Computed values

Calculations on Pb replacing Ga (site 2 of 3) in GaAlO3 (space group No. 8) (on 1 of 9 sublattice sites) with PET-OMat-S (machine-learned potential) yield a substitution energy of 3.15 eV. With GGA-PBEsol, we obtain for NbW (space group No. 129) a volume of 16.5 Å³/atom. With GGA-PBEsol, we obtain for the foordite SnNb2O6 (0 0 1) surface (11.1 Å thick film) a theoretical smallest direct gap of 2.205 eV. With MS1, we obtain for neutral interstitial W in CuInW2O8 (space group No. 3) (24 atoms per supercell, pure elements as reference) (remark: doubtful: it includes the strain energy of another functional's geometry) a formation energy of 4.20 eV. With HSE, we obtain for the tetragonal Ba2YTaO6 (1 0 0) surface (8.9 Å thick film) a surface energy of 1.14 J/m2. Calculations on a neutral O vacancy (site 4 of 6) in Ta2NbVO10 (space group Amm2) (28-atom cell) with GGA-PBEsol yield a net spin moment of the cell of 2 μB and a largest spin moment on one atom of 0.650 μB. With r²SCAN, we obtain for neutral interstitial Zn in La2PdZn4Ga3 (space group No. 115) (30 atoms per supercell) a density of states within about 0.4 eV of the Fermi level of 0.392 states/eV per atom. Calculations on Pd replacing Ni in L21 MgNi2Sb (on 1 of 16 sublattice sites) with r²SCAN yield a density of states within about 0.4 eV of the Fermi level of 0.442 states/eV per atom. With GGA-PBEsol, we obtain for the Hf2Pd3Ag (1 1 0) surface (space group No. 99) (9.7 Å thick film) a theoretical band gap of 0.00 eV. Calculations on a (101) film of Sr3Co2O4Cl2 (about 8 Å thick) with GAM yield a work function of 3.85 eV. Calculations on the Pd8AgGa2 (1 1 0) surface (space group No. 12) (7.6 Å thick film) with r²SCAN+SOC yield a density of states within about 0.2 eV of the Fermi level of 0.474 states/eV per atom. With LDA, we obtain for P replacing O in 3R-YCuO2 (on 1 of 26 sublattice sites) a net spin moment of the cell of 1 μB and a largest spin moment on one atom of 0.579 μB. With vdW-DF2, we obtain for the PdNi3 (11-20) surface (space group No. 166) (6.4 Å thick film) (remark: doubtful: it includes the strain energy of another functional's geometry) a surface energy of 1.23 J/m2. Calculations on a neutral Cu-on-Rh antisite (next to 4 Al and 4 Cu) in Rh5CuAl4 (space group No. 123) (40 atoms per supercell, pure elements as reference) with GGA-PBEsol yield a formation energy of 0.50 eV. With PBEsol+D3(BJ), we obtain for the (100) surface of Ba4Bi2O (space group I4mm) (10.4 Å film) an electron affinity of 0.94 eV. With optB86b-vdW, we obtain for ScNbCo4 (space group F-43m) a density of states within about 0.4 eV of the Fermi level of 1.295 states/eV per atom. Calculations on Sc2Pt3Sn (space group No. 164) with SevenNet-l3i5 (machine-learned potential) yield a lowest optical phonon at the zone centre (negative if imaginary) of 17.65 cm⁻¹. With r²SCAN, we obtain for RuNi2Al3 (space group No. 123) a density of states within about 0.2 eV of the Fermi level of 0.333 states/eV per atom. Calculations on the (100) surface of BeCd3Te4 (space group I-42m) (15.7 Å film) with WC yield an electron affinity of 4.72 eV. With MACE-MPA-0+D3(BJ) (machine-learned potential), we obtain for a neutral N-site vacancy (next to 6 Sc) in YSc4AlN6 (space group No. 6) (24 atoms per supercell, pure elements as reference) a formation energy of 3.80 eV. With GGA-PBEsol, we obtain for the NdSBr (0 1 0) surface (space group No. 14) (7.0 Å thick film) a mean distance to the nearest neighbour of 2.682 Å, a distance between the film's outermost nuclei of 5.869 Å and a shortest distance between two atoms of 2.553 Å. With r²SCAN, we obtain for a neutral La vacancy (7-fold site) in La5Sn3Br (space group P63/mcm) (36-atom cell) a mean outward shift of the defect site's first shell of neighbours of 0.105 Å and a largest shift of a host atom of 0.244 Å. With r²SCAN+D3(BJ), we obtain for Hf3SSe3Te2 (space group No. 156) a lattice constant a of 3.793 Å and a lattice constant c of 19.15 Å. With LDA, we obtain for Au replacing Zn in Ca2Ag5Zn2 (space group No. 123) (on 1 of 8 sublattice sites) (remark: doubtful: it includes the strain energy of another functional's geometry) a substitution energy of -0.41 eV.